Computed values

[PBEsol] Hf6ZrTiPd4 (I4mm): compression modulus = 145 GPa
[PBEsol] Au9 Nb2 Ti1 (P-3m1): compression modulus = 165 GPa
[PBEsol] Ca2 Zn3 (Immm): compression modulus = 45 GPa
[PET-OMat-S (machine-learned potential)] Bi1 Cu1 Sr1 (P-6m2): compression modulus = 38 GPa
[PBEsol] Cr2 Ga1 (I4/mmm): compression modulus = 211 GPa
[PET-OMAD-S+D3(BJ) (machine-learned potential)] As1 Ga1 Ge1 Te1 (P3m1) (remark: doubtful: it relaxed to a cell whose proportions differ from the given one's by over 8%): compression modulus = 41 GPa
[PBEsol] Bi1 Co2 Sb1 Zr2 (P-4m2), 1/1 superlattice: compression modulus = 142 GPa
[PBEsol] N1 Sc1 Ti2 (Cmmm): compression modulus = 125 GPa
[PBEsol] IrPt2Pd (P4/mmm): compression modulus = 282 GPa
[PBEsol] Cu1 In1 Se3 Sr1 (P21/m): compression modulus = 48 GPa
[MACE-MPA-0 (machine-learned potential)] Cu1 Ni4 Pd3 (R-3m): compression modulus = 171 GPa
[SOGGA11] Be2 P2 Sr1 (I4/mmm): compression modulus = 63 GPa
[HSE06] CsZnTlF4 (I4mm): compression modulus = 27 GPa
[PET-OMAD-S+D3(BJ) (machine-learned potential)] InGa5BAs7 (R3m): compression modulus = 73 GPa
[MACE-MPA-0 (machine-learned potential)] Ge1 Ir1 Nb1 (P-6m2): compression modulus = 268 GPa
[PBEsol] Pt6 Sb1 Zn1 (Fm-3m): compression modulus = 234 GPa
[PBEsol] Nb2 O8 Sr1 Ti1 (C2/m): compression modulus = 50 GPa
[PBEsol] quartz (silicon(IV) oxide) (P3221), under 1.5 GPa pressure: compression modulus = 40 GPa; vs measured: SiO2 (trigonal, P3121) at ambient pressure: bulk modulus = 38 GPa (polycrystal, 293 K)
[PBEsol] Ir2 Ru1 (P-3m1): compression modulus = 377 GPa
[PET-OMat-S (machine-learned potential)] In3 Ni2 Sr1 (P6/mmm): compression modulus = 66 GPa
[PBEsol] Ga6 In1 P7 (I-4m2): compression modulus = 82 GPa
[PBEsol] Ga1 I4 K2 Na1 (P2/m): compression modulus = 15 GPa
[PBEsol] Lu1 Mg1 N1 O1 (Pmma): compression modulus = 131 GPa
[PBEsol] Pt3 Sr1 Zn2 (P6/mmm): compression modulus = 140 GPa
[MACE-MPA-0 (machine-learned potential)] ordered Ba0.5Ca0.5PAs (P-1): compression modulus = 41 GPa
[PBEsol] Co1 Ge3 Y2 (Cm): compression modulus = 95 GPa
[HSE06] ZrIr2Ga (P4/mmm): compression modulus = 231 GPa
[SevenNet-l3i5 (machine-learned potential)] O2 Si1 V1 (R-3m): compression modulus = 341 GPa
[GFN1-xTB (tight binding)] Bi2 Pb3 Te6 (R-3m): compression modulus = 77 GPa
[LDA] ordered Hg0.75Zn0.25S0.25Te0.75 (R3m): compression modulus = 51 GPa
[MEAM (force field)] Mn1 Ni7 (Fm-3m): compression modulus = 182 GPa
[PBEsol] Ba1 Br1 Lu1 O6 (P312): compression modulus = 83 GPa